We ran LDA on Ta3AlB8 [P6/mmm] (lattice fixed to that of Mg3AlB8) and found that its near-Fermi-level density of states (DOS, window half-width ≈ 0.4 eV) is 0.239 states/eV per atom.
When LaNi4Si [Cmmm] is calculated with HSE, the near-Fermi-level density of states (DOS, window half-width ≈ 0.4 eV) is 0.405 states/eV per atom.
We ran GGA-PBEsol on Ba2HgBiSb [P2_1/m] and found that its near-Fermi-level density of states (DOS, window half-width ≈ 0.4 eV) is 0.293 states/eV per atom, its G_Hill is 14.02 GPa, its modulus of elasticity (Hill average) is 36.59 GPa, its maximum phonon frequency at Γ (simulation cell) is 115.2 1/cm, its Poisson's ratio νH in the Hill approximation is 0.305 and its polycrystalline longitudinal sound velocity is 2.640 km s⁻¹.
When CrFeCoGaC [Pmmm] is calculated with GGA-PBEsol, the near-Fermi-level density of states (DOS, window half-width ≈ 0.4 eV) is 0.910 states/eV per atom, the degree of spin polarisation around EF is -11.07 %, the maximum phonon frequency at Γ (simulation cell) is 796.5 1/cm, the maximum local spin moment is 1.084 μ_B and the ΔE_mix vs. P4/mmm CrCo2GaC and P4/mmm CrFe2GaC is 5.981 meV atom⁻¹.
When La4Y4BiSb3 [I4mm] is calculated with HSE, the near-Fermi-level density of states (DOS, window half-width ≈ 0.4 eV) is 0.656 states/eV per atom and the ΔE_mix vs. P4/nmm LaYBi and P4/nmm LaYSb is 1.184 meV atom⁻¹.
We ran r²SCAN on Ti3NbPt2 [P4/mmm] and found that its near-Fermi-level density of states (DOS, window half-width ≈ 0.4 eV) is 1.091 states/eV per atom and its maximum phonon frequency at Γ (simulation cell) is 291.2 1/cm.
When Hf2V3NbN6 [P-6m2] is calculated with LDA, the near-Fermi-level density of states (DOS, window half-width ≈ 0.4 eV) is 0.431 states/eV per atom.
We ran LDA on InAl6Sb3As4 [C2/m] (at 2 GPa) and found that its near-Fermi-level density of states (DOS, window half-width ≈ 0.4 eV) is 0.357 states/eV per atom.